Computed values

crystal  system  functional  intrinsic atomic orbital (IAO) charge of the Ti atom [e]  intrinsic atomic orbital charge on the maltolate ligand [e]  mean net charge per inner-sphere water molecule in the intrinsic atomic orbital basis [e]  net charge of the coordinated OH group in the intrinsic atomic orbital basis [e]  charge of the most positive hydrogen atom in the intrinsic atomic orbital basis [e]
[Ti(C6H5O3)(OH)(H2O)3]²⁺ in aqueous solution  distorted octahedral, singlet, ligand bound by 1 carbonyl O and 1 phenolic O; ligand, in any protonation state: maltolate  ωB97M-V/SMD//B3LYP-D4 with no outer waters  1.53  -0.09  0.25  -0.18  0.458